First-principles data

Crystal	Symmetry	Case	Functional	Remark	Result
product complex of the gas-phase protolysis Rh(C2H4)2(acac) + HI → Rh(C2H4)2I + Hacac	-	singlet; Hacac: acetylacetone (enol), acac: acetylacetonate	r2SCAN-D4//ωB97X-D3(BJ)	not checked against measurements	enthalpy minus the summed enthalpies of the isolated reactants, all at 298 K -59.9 kJ mol⁻¹
amorphous In-Ga-O with In:Ga = 1:5	-	O atom (neighbours Ga at 1.85 Å (which has 4 O), Ga at 1.86 Å (4 O), In at 2.18 Å (6 O)), defect-free quenched configuration #6, spectral broadening 1 eV, measured ZnO peak used as the energy calibration standard	LAK with a full core hole on r2SCAN geometries	such values missed their lab check; a learned potential made the glass	leading-edge position of the O K-edge XAS at σ_abs = 0.25 Mb 532.32 eV; E_centroid (O K-edge XAS, 528–548 eV) 538.47 eV; X-ray absorption peak energy E_p (O K edge, 1st of 3 peaks) 534.1 eV; photon energy of O K-edge absorption peak 2 of 3 536.5 eV; energy of the 3rd of 3 peaks in the O K-edge XAS spectrum 544.7 eV
a-InGaZnO (In:Ga:Zn = 1:1:4)	-	H atom (of a hydroxyl; nearest O at 0.992 and 1.84 Å; its O has Zn at 1.99 Å (which has 4 O), Ga at 2.01 Å (4 O), Zn at 2.25 Å (4 O)) at interstitial H (charge +1; as a hydroxyl; nearest metals Zn at 2.4 Å, Ga at 2.4 Å, Zn at 2.6 Å, In at 2.7 Å and Ga at 3.3 Å)	LAK on r2SCAN geometries	such values missed their lab check, which had only other elements; a learned potential made the glass; includes a lasting rearrangement of the glass	²H C_Q 0.214 MHz; η (EFG) 0.09
CH3C(CH)CH* dissociating to CH3C(C)CH* + H* on Al/Cu-terminated θ-CuAl2(101)	-	-	rev-vdW-DF2	not checked against measurements; the surface itself rearranges	Δ_rE for separately adsorbed species 0.16 eV
zircon-type ZrSiO4	-	N_O-Y_Zr associate, lowest formation energy configuration for each q	HSE06 hybrid DFT	the pair may not be bound; the supercell may bias an open shell's anisotropy; not checked against measurements	minimum principal component of the elastic dipole tensor, charge state -1, Fermi level at the valence band maximum (positive for expansion) 13.2 eV; middle of the three eigenvalues of the elastic dipole P, charge state q = -1, Fermi level pinned at the VBM, P > 0 for expansion 15.8 eV; most positive principal value of the elastic dipole tensor for charge state -1, Fermi level pinned at the VBM (positive for an expansive defect) 18.6 eV
zinc-blende GaAs	F-43m	Ga on As's site next to Ga on As's site, charge 0, spin 1, about Cs symmetry, nucleus: Ga with 3 As at 2.44 to 2.52 Å and 1 Ga at 2.56 Å, 2.56 Å from the atom with the most spin, mean of 2 alike	r2SCAN on HSE06 geometries	the ground state is unsure	spin density integrated over the atom's Voronoi cell 0.027 electrons
3C-SiC	F-43m	Ga on C's site, charge +1, 2 unpaired electrons, no free-carrier scattering, 1e20 defects/cm³	PBEsol (partly with r2SCAN force constants) + T-matrix and Boltzmann transport	the same calculation in r2SCAN missed its lab check on dopants that give free carriers; the defect's scattering is probably a little low; leaves out scattering by the defect's spin or reorientation; rough, as its electronic state depends on the k-points; sensitive to a small gap between the defect's levels	average inverse phonon lifetime due to defects at 2 THz 1.8 ns⁻¹; average inverse phonon lifetime due to defects at 3 THz 27 ns⁻¹; average inverse phonon lifetime due to defects at 4 THz 450 ns⁻¹; average inverse phonon lifetime due to defects at 6 THz 250 ns⁻¹; average inverse phonon lifetime due to defects at 8 THz 180 ns⁻¹; average inverse phonon lifetime due to defects at 12 THz 160 ns⁻¹
α-cristobalite SiO2(101) with 4.9 single silanols per nm²	-	reaction OH* + EtOH → OEt* + H2O (surface group's replacement), 1.63 nm² cell	HSE06-D3(BJ)//r2SCAN+rVV10	not checked against measurements	ΔE‡ relative to the adsorbed reactants 1.51 eV; ΔE_TS (vs. separated reactants) 0.67 eV; backward activation energy from the adsorbed product complex 1.48 eV
HZO	Pc	F_O-Y_Hf associate, polar orthorhombic phase, Hf and Zr in alternate (001) planes, charge -1, spin 1/2, on the O site with 1 Hf and 2 Zr at a mean 2.11 Å, about C1 symmetry, nucleus: Y with 7 O at 2.15 to 3.00 Å and 1 F at 2.32 Å, part of the defect, 3.9 Å from the atom with the most spin	PBEsol on HSE06 geometries	this charge is never the stable one	spin density integrated over the atom's Voronoi cell 0.002 electrons
aqueous conversion of [Mn(C4H3O6)(H2O)3]⁻ (octahedral, sextet, ligand bound by 1 alcohol O and 2 carboxyl O, protonated at alcohol O) to [Mn(C4H4O6)(OH)(H2O)2]⁻ (octahedral, sextet, ligand bound by 2 alcohol OH and 1 carboxyl O, protonated at coordinated alcohol O ×2)	-	balanced by liquid water; ligand, in any protonation state: L-tartrate	r2SCAN-D4/SMD//B3LYP-D4 with no outer waters	not checked against measurements	ΔG° at 25 °C 7.2 kJ mol⁻¹
bixbyite indium oxide	-	As_O center, total spin moment of 1 μB in the +4 charge state and 0 μB in the +3 charge state	DD-r2SCAN + one-dimensional multiphonon theory with HSE06 coupling	it has rearranged away from the named sites; one charge is never the lowest (negative U); from an extrapolated curve; such values missed their lab check badly, and real capture can be far faster	direct non-radiative multiphonon capture cross-section for electrons at 300 K, defect initially in charge state +4 7.2e-15 cm²
rock-salt magnesium oxide	-	B_Mg-F_O associate, charge +2, Cs symmetry, local vibrational mode: the highest of 4	HSE06 at r2SCAN's lattice	its lab check passed, but had no case like this	wave number within the harmonic approximation 1198 cm⁻¹
monoclinic gallium oxide	-	vanadium at the Ga position, charge state +2, on the octahedral gallium site	PBEsol (partly with r2SCAN force constants) + T-matrix	not checked against measurements; the defect's scattering is probably a little low; a charged defect's resonance can depend on the cell's size; the change in the bonds probably reaches beyond the atoms calculated	lowest resonance frequency in phonon scattering from the phase shifts, including broad resonances 3.0 THz
gaseous CBrI2	-	name: bromodiiodomethyl radical	binary-encounter-Bethe (BEB) theory on G0W0 levels//ωB97X-D3(BJ)	not checked against measurements	electron energy at the peak of the ionisation cross section 57 eV
additional F atom in a-Ti47N33O20	-	in one cell, at the highest saddle of the easiest endless path, with nearby atoms Ti 2.01, Ti 2.16, O 2.28, Ti 2.42, Ti 2.47 Å away	r2SCAN meta-GGA	a learned potential made the glass; no mode is imaginary here, as the unstable one also moves the host	frequency of the lowest of three localized F vibrations with the host held fixed 122 cm⁻¹; second-highest of the three vibrational frequencies of F in the frozen host 341 cm⁻¹; frequency of the highest of three localized F vibrations with the host held fixed 434 cm⁻¹
hydrogen transfer from adsorbed Ta(CH3)2(NH)Cl2 to the N-terminated ε-TaN(10-11) surface to form adsorbed Ta(CH3)2NCl2	-	-	rev-vdW-DF2	the barrier may be far too high, as the path may not begin at the reactant's lowest pose	zero-point energy correction to the forward activation energy -0.22 eV